compound & symmetry & system & functional & remark & result \\
\hline
ScRh$_{4}$Ga$_{3}$ & Pmmm & - & PET-OMat-S (machine-learned potential) & without LO-TO splitting & highest phonon wavenumber at q = 0 (without LO–TO splitting) 267 cm⁻¹ \\
BaSr$_{2}$Hg$_{4}$ & Immm & -4.5% biaxial strain in the (001) plane & MS-B86bl & - & computed electronic band gap 0.00 eV \\
AlB2-type chromium diboride & - & - & DFT-LDA & doubtful & frequency of the lowest Γ-point optical mode (negative values denote imaginary frequencies) 440.4 cm⁻¹ \\
MnFePtNi & Imm2 & - & MS-PBEl & - & computed electronic band gap 0.00 eV \\
ScPd$_{5}$Ge$_{2}$ & Immm & - & PET-OMat-S (machine-learned potential) & without LO-TO splitting & highest phonon wavenumber at q = 0 (without LO–TO splitting) 270 cm⁻¹ \\
C6H12N2PdS4 & P-1 & at 1.5 GPa & rVV10 & - & computed electronic band gap 1.85 eV \\
Hg$_{5}$BeS$_{3}$Se$_{3}$ & P3m1 & - & r2SCAN meta-GGA & - & a 4.141 Å; lattice parameter c 20.82 Å; crystallographic density D$_{x}$ 7.223 g/cm^3; mean nearest-neighbour distance 2.476 Å \\
ZnCu$_{2}$O$_{3}$ & Cmmm & - & r2SCAN meta-GGA & - & computed electronic band gap 0.00 eV \\